DFT results

crystal & symmetry & system & functional & nearest-neighbor Hf-As distance (charge state 0) [Å] & Δr(Hf) from the lattice site, q = 0 [Å] \\
\hline
InAl$_{3}$As$_{4}$ (indium aluminum arsenide) & P$\bar{4}$3m & hafnium dopant on an indium site, an ordered alloy & r2SCAN meta-GGA & 2.59 & 0.01 \\